Calculated properties

Formula; Space group; System; experimental value; Theory; Remark; Result
Y2Ni2Sn; Immm; on the lattice of Y2Ni2Al; -; r2SCAN; -; density of electronic states g(E) within roughly 0.2 eV on either side of the Fermi level 0.692 states/eV per atom
NiAg₆; I4/mmm; -; -; WC; doubtful: the average over energy may be far from the value at the Fermi level itself, and can even change the other way; density of electronic states g(E) within roughly 0.2 eV on either side of the Fermi level 0.428 states/eV per atom
ZrZnInAl; Pmmm; -; -; HSE06; -; "density of electronic states g(E) within roughly 0.2 eV on either side of the Fermi level 0.196 states/eV per atom; mean carrier speed at the Fermi energy 10.66 10⁵ m/s"
WSe2; P21/m; -; -; rev-vdW-DF2; doubtful; density of electronic states g(E) within roughly 0.2 eV on either side of the Fermi level 0.188 states/eV per atom
VMo2S4; C2/m; +2.4% uniaxial strain along [001], other dimensions held; -; PBEsol; -; "density of electronic states g(E) within roughly 0.2 eV on either side of the Fermi level 0.529 states/eV per atom; spin polarization P close to the Fermi level -7.23 %; largest single-site spin moment (m_max) 1.342 μB; strain energy per atom 5.974 meV atom⁻¹; uniaxial stress (tension positive) 5.327 GPa"
Fe₃Ni₂; P4/mmm; uniaxial [100] strain of +0.8%; unstrained Fe0.6Ni0.4 (alloy, Fm-3m): ordered moment 2.44 μB (polycrystal, for Fe, 298 K, disordered, neutron scattering); PBEsol; -; "density of electronic states g(E) within roughly 0.2 eV on either side of the Fermi level 0.717 states/eV per atom; spin polarization P close to the Fermi level -12.61 %; largest single-site spin moment (m_max) 2.532 μB; strain energy per atom 0.811 meV atom⁻¹; uniaxial stress (tension positive) 2.478 GPa"
NpS2; P4/nmm; -; -; AM05; -; "density of electronic states g(E) within roughly 0.2 eV on either side of the Fermi level 1.903 states/eV per atom; spin polarization P close to the Fermi level 83.97 %; largest single-site spin moment (m_max) 3.488 μB"
HfCuGa₂; Cmcm; at 4 gigapascals; -; optB88-vdW; -; density of electronic states g(E) within roughly 0.2 eV on either side of the Fermi level 0.450 states/eV per atom
LuHgPb; P6₃/mmc; -; -; HISS; -; density of electronic states g(E) within roughly 0.2 eV on either side of the Fermi level 0.362 states/eV per atom
Co₄Rh; I4/m; at 4 gigapascals; -; PBEsol+SOC; -; "density of electronic states g(E) within roughly 0.2 eV on either side of the Fermi level 1.370 states/eV per atom; largest single-site spin moment (m_max) 1.667 μB; largest single-atom μ_orb (magnitude) 0.072 μB"
LuMg₂La; Fm3̄m; -; -; PBEsol+SOC; -; density of electronic states g(E) within roughly 0.2 eV on either side of the Fermi level 1.054 states/eV per atom
VPd₆In; P4/mmm; -; -; PBEsol; -; "density of electronic states g(E) within roughly 0.2 eV on either side of the Fermi level 0.548 states/eV per atom; spin polarization P close to the Fermi level 24.47 %; VRH shear modulus G 81.32 GPa; Hill Young's modulus E_H 214.0 GPa; elastic constant C11 271.7 GPa; elastic constant C12 159.7 GPa"
MnRu2PdCo2; P4mm; on the lattice of MnFe2PdCo2; -; PBEsol; -; "density of electronic states g(E) within roughly 0.2 eV on either side of the Fermi level 1.301 states/eV per atom; spin polarization P close to the Fermi level -12.58 %; largest single-site spin moment (m_max) 3.048 μB; magnetocrystalline anisotropy energy (MAE, easy axis positive) -0.067 meV atom⁻¹; magnetocrystalline anisotropy energy density (positive for an easy axis) -0.898 MJ/m³; orbital magnetic moment μ_L of the most magnetic species 0.019 μB"
Lu₂O; P3̄m1; -; -; LDA; -; "density of electronic states g(E) within roughly 0.2 eV on either side of the Fermi level 1.011 states/eV per atom; mean carrier speed at the Fermi energy 3.041 10⁵ m/s"
BaTi2AlO6; Cm; -2% uniaxial strain along [001]; -; PBEsol; -; "density of electronic states g(E) within roughly 0.2 eV on either side of the Fermi level 0.301 states/eV per atom; spin polarization P close to the Fermi level 73.60 %; largest single-site spin moment (m_max) 0.496 μB; strain energy per atom 4.187 meV atom⁻¹; uniaxial stress (tension positive) -5.909 GPa"
Ni₃Al; Cmmm; -; "Ni3Al (L1_2, Pm-3m): shear modulus 77.8 GPa; Ni3Al (γ', Pm-3m): Young's modulus 201 GPa (polycrystalline average), Poisson's ratio 0.308 (polycrystalline average)"; HSE06; -; "density of electronic states g(E) within roughly 0.2 eV on either side of the Fermi level 0.424 states/eV per atom; VRH shear modulus G 72.02 GPa; Hill Young's modulus E_H 192.0 GPa; energy per atom referenced to the Pm3̄m structure 170.0 meV atom⁻¹; Hill-averaged Poisson ratio 0.333; polycrystalline longitudinal elastic wave velocity v_l 6.132 km/s"
MoWPt4; C2/m; +1.6% biaxial strain in the (100) plane; -; PBEsol; -; "density of electronic states g(E) within roughly 0.2 eV on either side of the Fermi level 0.583 states/eV per atom; strain energy per atom 14.31 meV atom⁻¹; direction-averaged in-plane stress σ_ip (positive for tension) 9.237 GPa"
Pb₂ZnSnTe₄; P4/mmm; at 1.5 gigapascals; -; LAK; -; density of electronic states g(E) within roughly 0.2 eV on either side of the Fermi level 0.138 states/eV per atom
Nb₄Cd₃; I4/mmm; -; -; PBEsol; -; density of electronic states g(E) within roughly 0.2 eV on either side of the Fermi level 1.017 states/eV per atom
PdNiGe₂; P2₁/m; -; -; TASK; -; density of electronic states g(E) within roughly 0.2 eV on either side of the Fermi level 0.310 states/eV per atom
Mo₆AlSi; P4/mmm; cell parameters taken from Fe₆AlSi; -; WC; -; density of electronic states g(E) within roughly 0.2 eV on either side of the Fermi level 0.678 states/eV per atom
NbMoWSSe5; Cm; -; -; LDA; -; density of electronic states g(E) within roughly 0.2 eV on either side of the Fermi level 0.369 states/eV per atom
Ta₇Mo; R3̄m; uniaxial [11̄00] strain of +3.6%; -; LDA; -; density of electronic states g(E) within roughly 0.2 eV on either side of the Fermi level 1.219 states/eV per atom
La₂Ni₄ZnGa₃; P4̄m2; -; -; vdW-DF; -; density of electronic states g(E) within roughly 0.2 eV on either side of the Fermi level 0.791 states/eV per atom